Calculated properties

When CH3C(CH3)OH/Ru(0001) is calculated with rev-vdW-DF2, the shortest adsorbate-to-substrate C–Ru bond distance is 2.17 Å, the shortest adsorbate-to-substrate O–Ru bond distance is 2.21 Å, the C–C bond length in the adsorbate is 1.52 Å and the carbon–oxygen bond length in the adsorbate is 1.50 Å.